- Ga$_{2}$AlNP$_{2}$ (space group No. 156), ε$_{biax}$ = +3% in the (0001) plane, all other strains zero: DFT-PBEsol strain energy per atom 20.21 meV per atom, avg. in-plane stress (+ = tension) 5.989 GPa
- Sr$_{6}$S$_{5}$Se (space group No. 12), ε$_{biax}$ = +2.25% in the (001) plane, all other strains zero: DFT (r2SCAN) (remark: doubtful: two programs disagree under PBEsol) strain energy per atom 10.13 meV per atom
- ZrTiCo$_{2}$Cu$_{2}$In$_{2}$ (space group No. 115), -1.6% isotropic strain within the (110) plane: PET-MAD-S 1.6 (machine-learned potential) strain energy per atom 3.262 meV per atom, avg. in-plane stress (+ = tension) -2.200 GPa
- vulcanite copper monotelluride, +4.5% isotropic strain within the (001) plane: r2SCAN+D3(BJ) (remark: doubtful) strain energy per atom 20.65 meV per atom
- Cu$_{3}$VS$_{3}$Se (space group No. 160), under uniaxial strain of +1.5% in the [11-20] direction: WC strain energy per atom 0.723 meV per atom, tension-positive uniaxial stress 0.793 GPa
- GaAl$_{2}$PAs$_{2}$ (space group No. 156), +2.4% isotropic strain within the (0001) plane: DFT (r2SCAN) strain energy per atom 13.69 meV per atom, avg. in-plane stress (+ = tension) 4.037 GPa
- Na$_{3}$LiSr$_{2}$O$_{4}$ (space group No. 8), +2% isotropic strain within the (100) plane: DFT-PBEsol strain energy per atom 4.458 meV per atom, avg. in-plane stress (+ = tension) 2.399 GPa
- TiGeO$_{4}$ (space group No. 119), -1% isotropic strain within the (001) plane: DFT (LDA) strain energy per atom 1.996 meV per atom, avg. in-plane stress (+ = tension) -2.975 GPa
- tetragonal rutile tin dioxide, +2.4% isotropic strain within the (110) plane: DFT-PBEsol strain energy per atom 20.32 meV per atom, avg. in-plane stress (+ = tension) 10.72 GPa
- RaSr$_{2}$Se$_{3}$ (space group No. 164), +1% isotropic strain within the (11-20) plane: PET-MAD-S 1.6 (machine-learned potential) strain energy per atom 1.630 meV per atom, avg. in-plane stress (+ = tension) 0.751 GPa
- ordered Cd$_{0.5}$Mg$_{0.5}$S (space group No. 31), under uniaxial strain of -1.2% in the [001] direction: r2SCAN+D3(BJ)-ATM strain energy per atom 0.292 meV per atom, tension-positive uniaxial stress -0.321 GPa
- InAl$_{4}$SbAs$_{4}$ (space group No. 160), +0.5% isotropic strain within the (11-20) plane: DFT (r2SCAN) strain energy per atom 0.552 meV per atom, avg. in-plane stress (+ = tension) 0.698 GPa
- CdZn$_{2}$STe$_{2}$ (space group No. 119), +3% strain along [001], no Poisson relaxation: vdW-DF-C09 strain energy per atom 5.463 meV per atom, tension-positive uniaxial stress 2.119 GPa
- ZrTe$_{2}$S$_{6}$ (space group No. 12), ε$_{biax}$ = -3% in the (001) plane, all other strains zero: PET-OMat-S+D3(BJ) (machine-learned potential) strain energy per atom 11.22 meV per atom, avg. in-plane stress (+ = tension) -2.781 GPa
- wurtzite indium nitride (space group No. 186), sheared by +4.5% between the [1-100] and [0001] axes: vdW-DF3-opt1 strain energy per atom 4.552 meV per atom, shear stress 2.093 GPa
- ordered Mg$_{0.75}$Hg$_{0.25}$S (space group No. 65), sheared by +1.8% between the [100] and [010] axes: SevenNet-l3i5 (machine-learned potential) strain energy per atom 0.685 meV per atom, shear stress 0.638 GPa
- Rb$_{4}$I$_{3}$BrF$_{4}$ (space group No. 38), +1.5% strain along [001], no Poisson relaxation: WC strain energy per atom 1.416 meV per atom, tension-positive uniaxial stress 1.039 GPa
- Ga$_{3}$AlAs$_{3}$Sb (space group No. 160), sheared by +2.4% between the [0001] and [1-100] axes: DFT (LDA) strain energy per atom 1.496 meV per atom, shear stress 0.852 GPa
- MgBi$_{2}$Te$_{4}$ (space group No. 166), sheared by +1.2% between the [0001] and [1-100] axes: rVV10 strain energy per atom 0.335 meV per atom, shear stress 0.270 GPa
- stannite-type silver zinc tin sulfide, +1.5% isotropic strain within the (001) plane: BEEF-vdW strain energy per atom 1.653 meV per atom, avg. in-plane stress (+ = tension) 0.759 GPa
- NaH2N (space group P-421m), -1.5% biaxial strain in the (001) plane, other dimensions held: r2SCAN+D3(BJ) strain energy per atom 1.066 meV per atom, avg. in-plane stress (+ = tension) -1.266 GPa
- InGa$_{3}$PSb$_{3}$ (space group No. 156), -3% strain along [1-100], no Poisson relaxation: hybrid DFT (HSE06) strain energy per atom 7.859 meV per atom, tension-positive uniaxial stress -3.086 GPa
- normal spinel magnesium aluminate, +1.6% strain along [110], no Poisson relaxation: DFT-PBEsol strain energy per atom 2.396 meV per atom, tension-positive uniaxial stress 5.435 GPa
- MoNiAl$_{2}$ (space group No. 225), +1% isotropic strain within the (001) plane: DFT (LDA) (remark: doubtful) strain energy per atom 1.719 meV per atom